Simulation summary

Tl<sub>2</sub>CrCl<sub>3</sub>F (Cmmm, no. 65)
functional: r2SCAN+U+rVV10
formation energy: -1.55 eV/atom

Na<sub>2</sub>Ca<sub>4</sub>ZrNbSi<sub>4</sub>O<sub>17</sub>F (P2<sub>1</sub>, no. 4)
functional: r²SCAN
elastic constant (C46): 0.2 GPa

Ti<sub>3</sub>NiGa<sub>2</sub>N (Fd-3m, no. 227)
functional: r²SCAN
volume: 12.8 Å³/atom

Sr<sub>3</sub>Fe<sub>2</sub>IrO<sub>9</sub> (C2/m, no. 12)
functional: r2SCAN+U
electron effective mass: 1.20 m_e

AgGeO<sub>3</sub> (Pmma, no. 51)
functional: r2SCAN+rVV10
electron mass within layers: 1.2 m_e
electron density of states mass: 4.4 m_e
effective density of conduction states at 300 K: 2.3e+20 per cm³
distance to the next conduction band of its spin: 0.00 eV
hole mass: 4.1 m_e
hole mass within layers: 3.0 m_e

NpI<sub>2</sub>F (R3m, no. 160)
functional: HSE
calculated band gap: 2.92 eV

Sn<sub>3</sub>AsTe<sub>2</sub> (I4/mmm, no. 139)
functional: r2SCAN+rVV10
volume: 28.8 Å³/atom

Ag2U3S8 (C2/m)
functional: r2SCAN+rVV10
electron mass (along b): 0.26 m_e
electron mass (at 3° from the normal to the ab plane): 5.1 m_e
electron mass (at 3° from a): 10 m_e